DFT results

thermal ALD of Ir on Ir(111) from Ir(Me-amd)(CO)2, then CH3CH2I, then H2, doses: 10 Pa for 2 s then 100 Pa for 10 s then 100 Pa for 10 s, with 5 s purges, Me-amd: N,N'-dimethylacetamidinate | a mean-field microkinetic model on RPBE//rev-vdW-DF2 (worse than guessing on published processes) (remark: this model missed its lab check; the model has no sink for the precursor's carbon, so any that stays limits growth; no growth of Ir, with solid C favoured; that may be false, as this functional puts deposition too far uphill; a gap in growth may be false, as a full layer can jam in the model) | net growth per cycle (GPC) of Ir at 300 °C 0.0067 atoms/nm² | net growth per cycle (GPC) of Ir at 400 °C 0.013 atoms/nm²